Computed values

[r2SCAN+rVV10] rhombohedral Pd₂₀Te₇(112̄0)/fcc Cu(100) interface: work of separation per unit area = 2.82 J/m^2, shortest film–substrate distance = 2.51 Å, ΔΦ (Pd₂₀Te₇ relative to Cu) = 0.294 eV
[r2SCAN+rVV10] cubic TiN(100)/cubic NbO(100) interface, lattice match 2: work of separation per unit area = 2.31 J/m^2, shortest film–substrate distance = 2.16 Å, ΔΦ (TiN relative to NbO) = -0.204 eV
[r2SCAN+rVV10] bilayer of TaSe₃ (remark: this method failed a lab check: work of separation): separation energy per unit area = 0.380 J/m^2
[r2SCAN+rVV10] cubic LaSb(100)/rhombohedral NaBiO₃(0001) interface (remark: this method failed a lab check: work of separation): work of separation per unit area = 2.87 J/m^2